[HSE] Ga₄GeSb₂Te [I-4], carriers: electrons: minimum vertical separation between the two lowest conduction bands near the CBM (HSE06, up to 5 eV) = 0.31 eV
[HSE] chalcopyrite CdSnP2 [I-42d]: minimum vertical separation between the two lowest conduction bands near the CBM (HSE06, up to 5 eV) = 0.92 eV
[HSE] AsInSe [Pnma]: minimum vertical separation between the two lowest conduction bands near the CBM (HSE06, up to 5 eV) = 0.00 eV
[HSE] ZnAuGaSe3 [Cm]: minimum vertical separation between the two lowest conduction bands near the CBM (HSE06, up to 5 eV) = 2.09 eV
[HSE] Ag₂BeS₄Sn [I-42m]: minimum vertical separation between the two lowest conduction bands near the CBM (HSE06, up to 5 eV) = 1.63 eV
[HSE] F₂Sn [P4₁2₁2]: minimum vertical separation between the two lowest conduction bands near the CBM (HSE06, up to 5 eV) = 0.00 eV
[HSE] K2Zn5As4 [Cmcm]: minimum vertical separation between the two lowest conduction bands near the CBM (HSE06, up to 5 eV) = 0.32 eV
[HSE] CdCl₆Mn₂ [P-31m] (remark: without spin-orbit coupling): minimum vertical separation between the two lowest conduction bands near the CBM (HSE06, up to 5 eV) = 0.47 eV, in-plane averaged m_e* (HSE06) = 0.499 m₀
[HSE] ZnMoN2 [P63/mmc], carriers: electrons: minimum vertical separation between the two lowest conduction bands near the CBM (HSE06, up to 5 eV) = 1.04 eV
[HSE] alpha-AgGaO₂ [R-3m]: minimum vertical separation between the two lowest conduction bands near the CBM (HSE06, up to 5 eV) = 4.62 eV
[HSE] SrGa4Se7 [Pc], carriers: electrons: minimum vertical separation between the two lowest conduction bands near the CBM (HSE06, up to 5 eV) = 0.20 eV
[HSE] Cl₄FSb [I-4]: minimum vertical separation between the two lowest conduction bands near the CBM (HSE06, up to 5 eV) = 1.00 eV, limited electron density-of-states effective mass (HSE06) = 0.704 m₀